Task: estimate the DFT-PBE result for NiIr (space group R-3m).
Answer: density of states within about 0.2 eV of the Fermi level 1.508 states/eV per atom and mean Fermi velocity 3.506 10⁵ m/s

Q: What does revPBE give for FeCo2Pt (space group P2/m)?
A: The density of states within about 0.2 eV of the Fermi level is 0.892 states/eV per atom, the mean Fermi velocity is 2.996 10⁵ m/s, the spin polarisation near the Fermi level is -62.43 % and the largest spin moment on one atom is 2.716 μB.

Q: What does DFT-PBEsol give for InGa2As2Sb (space group P3m1) ((0001)-plane biaxial strain: +1.5%) (remark: doubtful)?
A: The density of states within about 0.2 eV of the Fermi level is 0.033 states/eV per atom.

Task: estimate the AM05 result for Ni3In2Bi2 (space group C2/m) (+4.5% (100) biaxial strain, out-of-plane dimension fixed).
Answer: density of states within about 0.2 eV of the Fermi level 0.570 states/eV per atom